First-principles data

Within r2SCAN+D3(BJ), ordered GaTe$_{0.125}$Se$_{0.875}$ in P3m1 (-0.75% uniaxial strain along [11-20]) is found to have an energy relative to the unstrained cell of 0.416 meV/atom and a uniaxial stress, positive in tension of -0.709 GPa.
Within DFT-r2SCAN, ScRhPtAu in Pmmm is found to have a lowest optical phonon at the zone centre (negative if imaginary) of 92.58 cm⁻¹.
Within DFT-HSE06, Mg$_{2}$PbS$_{3}$ in P$\bar{3}$m1 (+2% biaxial strain in the (0001) plane, other dimensions held) is found to have a theoretical band gap of 2.01 eV.
Within DFT-r2SCAN, GaAlPBi in Pmm2 is found to have an energy of formation of -0.20 eV per atom.
NbSi$_{5}$C$_{6}$ in P3m1 was studied in DFT-PBEsol, where its volume equals 10.9 Å³ per atom.
Ag3TaS3Se in R3m was studied in DFT (LDA), where its mean electron mass equals 0.46 electron masses.
La$_{2}$CuO$_{2}$ in I4/mmm was studied in DFT-r2SCAN, where its resistivity times mean free path, ρλ (along c) equals 987.6 10⁻¹⁶ Ω m².
TaW2Ga in P4/mmm was studied in PET-OMAD-S (machine-learned potential) (remark: without LO-TO splitting), where its top optical phonon equals 223 cm⁻¹.
Within DFT-PBEsol, BaAg$_{2}$HfSe$_{3}$S in P1 is found to have a static permittivity of 13.9.
Within WC, WAlSe$_{2}$S$_{2}$ in Cmmm is found to have a density of states within about 0.4 eV of the Fermi level of 0.559 states/eV per atom.
Within PET-MAD-S 1.6 (machine-learned potential), Cs2Li3At5 in C2/m (remark: doubtful: it relaxed to a cell whose proportions differ from the given one's by over 8%) is found to have a volume of 44.4 Å³ per atom.
Within optB88-vdW, 4H-metallic silver (-1% biaxial strain in the (0001) plane) is found to have a density of states within about 0.2 eV of the Fermi level of 0.272 states/eV per atom, a mean Fermi velocity of 14.00 10⁵ m/s and a mean in-plane stress, positive in tension of -2.131 GPa.
Within PET-OMAD-S (machine-learned potential), ordered PbZnS$_{1.5}$Se$_{0.5}$ in R3m (remark: without LO-TO splitting) is found to have a top optical phonon of 307 cm⁻¹.
Within PET-MAD-S 1.6 (machine-learned potential), CaSr2As2 in P-3m1 is found to have a volume of 31.3 Å³ per atom.
Within DFT-HSE06, CN in Pnnm (-0.5% uniaxial strain along [010]) is found to have a theoretical band gap of 5.37 eV.
CuZn$_{2}$Al in Pmm2 was studied in DFT-PBEsol (remark: without LO-TO splitting), where its top optical phonon equals 290 cm⁻¹.